Computed values

crystal; symmetry; system; functional; remark; result
InGa4AlN6; R3; -; PBEsol; -; hole mass (harmonic mean over directions) 0.433 m_e
Sr2TiN2F2; I4/mmm; at 10 GPa; PBEsol; doubtful; hole mass (harmonic mean over directions) 0.853 m_e
ScYN2; P4/mmm; -; r²SCAN; -; hole mass (harmonic mean over directions) 0.364 m_e
Al2O3; R3m; +1.2% uniaxial strain parallel to [0001]; PBE+D4; -; "hole mass (harmonic mean over directions) 0.775 m_e; energy relative to the unstrained cell 1.477 meV/atom; uniaxial stress, positive in tension 4.306 GPa"
SnGeO4; Cmmm; -; WC; -; hole mass (harmonic mean over directions) 1.424 m_e
BeMg3Hg3S7; R3m; -; LDA; -; hole mass (harmonic mean over directions) 0.311 m_e
Al6Se5S; Cm; -; LDA; -; hole mass (harmonic mean over directions) 0.453 m_e
SnZnS2; -; isolated sheet, same cell size and shape as SnZnSe2; PBEsol; -; hole mass (harmonic mean over directions) 1.149 m_e